Computed values

monoclinic ordered Sn0.75Si0.25S2 [C2/m, #12] by PBE+D3(BJ) → calculated band gap 1.13 eV